Computed values

Calculations on hexagonal NaAuI2 (P63/mmc) with rMGGAC yield a calculated bandgap of 3.63 eV.